Computed values

P substituting for Ni at the Σ5 (310)[001] symmetric tilt grain boundary in fluorite NiSi2, substituting for Ni 0.2 Å from the boundary plane, one solute atom per 0.92 nm² by r2SCAN (remark: not checked against measurements) => ΔE_seg from a substitutional site in bulk NiSi2 (negative = attractive) -1.75 eV